DFT results

- Ca2SnBr6 (P-31m): r2SCAN+rVV10 shifted to the HSE06 gap index of refraction at 589 nm for light polarized perpendicular to the c-axis 2.07, refractive index at 589 nm for light polarized along c 2.00
- antiperovskite Y3InC: DFT (r2SCAN) Re(ε) at 633 nm 9.7, imaginary part of the dielectric function at 633 nm 16
- Mg4AgGa (C2/m): DFT (r2SCAN) bulk modulus 51 GPa
- lanthanum aluminate (LaAlO3) (Imma): GW (G0W0@r2SCAN) calculated energy band gap 5.75 eV [lab value: LaAlO3 (perovskite, R-3c): band gap 5.6 eV]